First-principles data

According to DFT-r2SCAN, ordered Al0.5Sc0.25Ga0.25N (space group Cm) has a volume per atom of 9.4 Å³/atom.
At the PET-MAD-S 1.6 (machine-learned potential) level, Au2Ag7In2Sn (space group Amm2) shows a volume per atom of 19.1 Å³/atom.